With DFT (r2SCAN), we obtain for Fe6Zn2Al (space group C2/m) an electrons per atom (filled shells, Fe 3d) of 6.8, a band centre from the Fermi level (filled shells, Fe 3d) of -2.42 eV, an electrons per atom (filled shells, Zn 3d) of 9.9, a band centre from the Fermi level (filled shells, Zn 3d) of -7.38 eV, an electrons per atom (filled shells, Al 3p) of 2.9 and a band centre from the Fermi level (filled shells, Al 3p) of -3.73 eV.